r2SCAN+rVV10 predicts that the reaction Mg-O-H* + LaCp3 → Mg-O-La(C5H5)2* + CpH (next cycle's ligand exchange; following O-H* + MgCp2 → O-Mg(C5H5)* + CpH and then O-Mg(C5H5)* + H2O → O-Mg(OH)* + CpH; the grafted Mg is bonded to two O and one OH of the surface) on α-cristobalite SiO2(101) with 4.9 single silanols per nm² (1.63 nm² cell) (remark: the reference surface relaxed to a lower form; the starting fragment isn't quite the equation's) has a ZPVE correction to ΔE‡ referenced to the adsorbed reactants of -0.14 eV, a ΔZPE (separated reactants → transition state) of -0.15 eV, a ZPE(adsorbed pre-reaction complex) − ZPE(separated reactants) of -0.02 eV and a zero-point contribution to the reaction energy, with reactants and products each at infinite separation of -0.07 eV.